First-principles data

We ran AK13 on PbZrO3 (Amm2) and found that its calculated smallest valence-to-conduction band gap at the same k-point is 4.146 eV.
When InBi (indium bismuthide) (P21/m) is calculated with DFT (r2SCAN), the D_calc is 8.899 g/cm³, the average nearest-neighbour interatomic distance is 3.080 angstrom, the unit-cell edge length a is 7.181 angstrom, the length of lattice vector b is 5.558 angstrom, the c lattice constant is 9.318 angstrom and the conventional unit cell angle β is 102.9 deg.
We ran rev-vdW-DF2 on α-selenium dioxide (applied [110]–[001] shear of +2.25%) and found that its median energy of optical transitions is 6.197 eV, its total energy per atom referenced to zero strain is 0.058 meV per atom and its stress in shear is 0.049 GPa.
We ran GLLB-SC on N (P63/mmc) (+1% biaxial strain in the (0001) plane) (remark: doubtful: the differences between the cells may be largely numerical noise or rounding) and found that its average electron effective mass is 1.62 m_0.
We ran DFT (r2SCAN) on Y4Ni4Ga (C2/m) and found that its Debye characteristic temperature from elastic data is 242.1 K.
We ran HISS on Nb2PdSe4 (C2/m) and found that its electronic DOS in a window of about ±0.2 eV centered on the Fermi energy is 0.224 states/eV per atom.
We ran PET-OMat-S (machine-learned potential) on Co4RhNi (P-6m2) and found that its average volume per atom is 11.5 Å^3/atom.
We ran DFT-PBEsol on Sr2ZrSnO6 (C2/m) and found that its arithmetic mean of the Voigt and Reuss shear moduli is 78.50 GPa, its VRH Young's modulus is 202.1 GPa, its Poisson's ratio from the Hill-averaged bulk and shear moduli is 0.287, its longitudinal acoustic velocity (polycrystalline average) is 6.659 km s⁻¹ and its polycrystalline shear wave velocity is 3.637 km s⁻¹.
When ScFeO3 (P4mm) is calculated with MGGAC, the average electron effective mass is 4.10 m_0.
We ran PET-OMat-S (machine-learned potential) on Ag2SnGeTe4 (Fmm2) and found that its average volume per atom is 33.8 Å^3/atom.
When NbMn2O6 (C2/m) is calculated with rVV10, the lowest optical phonon frequency at Γ (imaginary shown as negative) is -49.72 cm^-1.
When Cu2Ga2S5 (P63/mmc) is calculated with r²SCAN+rVV10, the E_form is -0.56 eV/atom.
When Rb3NbO4 (I-42m) (+4.5% biaxial strain in the (100) plane) is calculated with DFT (r2SCAN), the average volume per atom is 25.0 Å^3/atom.
When Nb2MoIr (Fm-3m) is calculated with SOGGA11 (remark: without LO-TO splitting), the highest optical phonon frequency at Γ is 187 cm^-1.
When CsTlTcFCl5 (P4mm) is calculated with DFT-PBEsol, the E_form is -1.28 eV/atom.
We ran DFT (r2SCAN) on TaRuFeIn (F-43m) and found that its average volume per atom is 15.0 Å^3/atom.